{"formula": "Cr2MoO6", "sg": "P42/mnm", "xc": "r²SCAN+U", "bulk modulus K [GPa]": 226}
{"formula": "B4DyNi", "sg": "#74", "xc": "PBE", "bulk modulus K [GPa]": 182}
{"formula": "BiCl4Cu", "sg": "#88", "xc": "r2SCAN", "bulk modulus K [GPa]": 53}
{"formula": "NaPF6", "sg": "P21/c", "xc": "r2SCAN", "bulk modulus K [GPa]": 12}
{"formula": "CdCu2O4", "sg": "#13", "xc": "r²SCAN+rVV10", "bulk modulus K [GPa]": 84}
{"formula": "Ga2Pr", "sg": "#191", "xc": "PBE", "bulk modulus K [GPa]": 69}
{"formula": "AuDyGa", "sg": "#62", "xc": "PBE", "bulk modulus K [GPa]": 93}
{"formula": "IrOsVZn", "sg": "#216", "xc": "PBE", "bulk modulus K [GPa]": 259}